{"compound": "MoSeTe", "space_group": "P3m1, trigonal", "system": "2D form, N = 4 layers", "method": "PET-OMat-S+D3(BJ) (machine-learned potential)", "cleavage energy Ecl [J m-2]": 0.63}
{"compound": "WSSe", "space_group": "R3m, rhombohedral", "system": "2D form, N = 5 layers", "method": "PBEsol+D3(BJ)-ATM", "cleavage energy Ecl [J m-2]": 0.86}
{"compound": "TiSnSe4", "space_group": "P2/m", "system": "sheet, 4 layers", "method": "rVV10", "cleavage energy Ecl [J m-2]": 0.46}
{"compound": "ordered YCI0.5Br0.5", "space_group": "Cm, monoclinic", "system": "2D form, 1L", "method": "PBE+D3(BJ)", "cleavage energy Ecl [J m-2]": 0.26}
{"compound": "cadmium(II) chloride (CdCl2)", "space_group": "R-3m, rhombohedral", "system": "2D form, N = 2 layers", "method": "PBEsol+D3(BJ)", "cleavage energy Ecl [J m-2]": 0.29}
{"compound": "Sb4S3Te3", "space_group": "Cm", "system": "sheet, 1 layer", "method": "PBE+D3(BJ)", "cleavage energy Ecl [J m-2]": 0.38}
{"compound": "InSb2Se4Br", "space_group": "C2/m, monoclinic", "system": "2D form, 1L", "method": "PBE+D3(BJ)", "cleavage energy Ecl [J m-2]": 0.47}
{"compound": "chloromagnesite (magnesium dichloride)", "system": "2D form, N = 2 layers", "method": "PET-OMAD-S+D3(BJ) (machine-learned potential)", "cleavage energy Ecl [J m-2]": 0.29}
{"compound": "antimony(III) telluride (Sb2Te3)", "space_group": "R-3m, rhombohedral", "system": "2D form, 1L", "method": "revPBE+D3", "cleavage energy Ecl [J m-2]": 0.44}
{"compound": "W2MoS6", "space_group": "Cm", "system": "sheet, 2 layers", "method": "PET-OMAD-S+D3(BJ) (machine-learned potential)", "cleavage energy Ecl [J m-2]": 0.94}
{"compound": "HfSnS2Se2", "space_group": "C2/m, monoclinic", "system": "2D form, 1L", "method": "PBE+D3(BJ)", "cleavage energy Ecl [J m-2]": 0.35}
{"compound": "Sb2Se2Te", "space_group": "R-3m, rhombohedral", "system": "2D form, N = 2 layers", "method": "PET-OMat-S+D3(BJ) (machine-learned potential)", "cleavage energy Ecl [J m-2]": 0.38}
{"compound": "SnSb2Se2Te2", "space_group": "R3m, rhombohedral", "system": "2D form, N = 2 layers", "method": "PBE+D3(BJ)", "cleavage energy Ecl [J m-2]": 0.52}
{"compound": "NiClI", "space_group": "R3m, rhombohedral", "system": "2D form, N = 2 layers", "method": "rev-vdW-DF2", "cleavage energy Ecl [J m-2]": 0.30}
{"compound": "Janus SnSSe", "system": "2D form, N = 3 layers", "method": "r2SCAN+D3(BJ)", "cleavage energy Ecl [J m-2]": 0.31}
{"compound": "3R-MoSSe", "space_group": "R3m", "system": "sheet, 1 layer", "method": "PET-MAD-S 1.6+D3(BJ) (machine-learned potential)", "cleavage energy Ecl [J m-2]": 0.47}